Calculated properties

DD-PBE0 on HSE06 geometries predicts that B on Si's site next to P on Si's site in Si2N2O (Cmc21) (charge +1, spin 1/2, about C1 symmetry, nucleus: Si with 1 O at 1.61 Å and 3 N at 1.70 to 1.82 Å, 1.82 Å from the atom with the most spin) (remark: not fully relaxed; the isotropic part lacks core polarization) has an isotropic ²⁹Si hyperfine coupling a of 26.0 MHz and an axial ²⁹Si hyperfine coupling b (A∥ = a + 2b) of 0.39 MHz.

r2SCAN on HSE06 geometries gives S on O's site next to interstitial F in α-quartz SiO2 (P3221) (charge 0, spin 1/2, about C1 symmetry, nucleus: Si with 3 O at 1.60 to 1.61 Å and 1 S at 2.09 Å, 2.09 Å from the atom with the most spin) (remark: the isotropic part lacks core polarization) an isotropic ²⁹Si hyperfine coupling a of 29.8 MHz and an axial ²⁹Si hyperfine coupling b (A∥ = a + 2b) of -0.67 MHz.

HSE06 predicts that a complex of B on the C site and B on the Si site in beta-silicon carbide (3C polytype, charge +1, spin 1/2, about Cs symmetry, nucleus: Si with 3 C at 1.87 to 1.90 Å and 1 B at 1.93 Å, 1.93 Å from the atom with the most spin) (remark: probably depends on the cell's size; the isotropic part lacks core polarization) has an isotropic ²⁹Si hyperfine coupling a of 17.4 MHz and an axial ²⁹Si hyperfine coupling b (A∥ = a + 2b) of 0.62 MHz.

r2SCAN on HSE06 geometries gives a complex of Zn on a lattice site and interstitial Na in diamond cubic silicon (charge 0, spin 1/2, about Cs symmetry, nucleus: Si with 3 Si at 2.33 to 2.41 Å, 1 Zn at 2.71 Å and 1 Na at 2.77 Å, with the most spin) (remark: probably depends on the cell's size; the isotropic part lacks core polarization) an isotropic ²⁹Si hyperfine coupling a of -101 MHz and an axial ²⁹Si hyperfine coupling b (A∥ = a + 2b) of -32.6 MHz.

r2SCAN on HSE06 geometries gives Rh on the Si site in beta-silicon nitride (charge 0, spin 1/2, about Cs symmetry, nucleus: Si with 4 N at 1.71 to 1.72 Å, 3.11 Å from the atom with the most spin) (remark: the isotropic part lacks core polarization) an isotropic ²⁹Si hyperfine coupling a of -11.1 MHz and an axial ²⁹Si hyperfine coupling b (A∥ = a + 2b) of -1.72 MHz.

HSE06 predicts that a complex of F on the O site and N on the O site in zircon-type hafnium silicate (charge +1, spin 1/2, about Cs symmetry, nucleus: Si with 3 O at 1.62 to 1.63 Å and 1 N at 1.74 Å, 1.74 Å from the atom with the most spin) (remark: the isotropic part lacks core polarization) has an isotropic ²⁹Si hyperfine coupling a of 34.0 MHz and an axial ²⁹Si hyperfine coupling b (A∥ = a + 2b) of 1.02 MHz.

DD-PBE0 on HSE06 geometries gives interstitial vanadium (V, which isn't a vacancy) in zinc-blende SiGe (F-43m) (an ordered alloy, charge 0, spin 1/2, about C3v symmetry, nucleus: Si with 4 Ge at 2.39 to 2.40 Å, 4.6 Å from the atom with the most spin, mean of 6 alike) (remark: the ground state is unsure; the isotropic part lacks core polarization) an isotropic ²⁹Si hyperfine coupling a of 8.78 MHz and an axial ²⁹Si hyperfine coupling b (A∥ = a + 2b) of 0.25 MHz.